DFT results

According to DFT-PBEsol, Nb substituting for V in TiVGe4 [F222] (1 in 6) has a density of states within about 0.4 eV of the Fermi level of 0.450 states/eV per atom. At the DFT (r2SCAN) level, LiF [Fm-3m] shows a static dielectric constant of 8.3. In the lab, it shows a static permittivity of 9.02 (single crystal, 300 K, at 7.1 GHz). At the DFT-PBEsol level, a V<sub>N</sub><sup>×</sup> center (next to 6 Hf) in TiHf<sub>2</sub>CN<sub>2</sub> [No. 156] (24-atom cell) shows a density of states within about 0.4 eV of the Fermi level of 0.314 states/eV per atom. According to HSE06@PBE, the (11-20) surface of CuPt-ordered Ga2PAs [R3m] (6.0 Å film) has an electron affinity of 4.57 eV.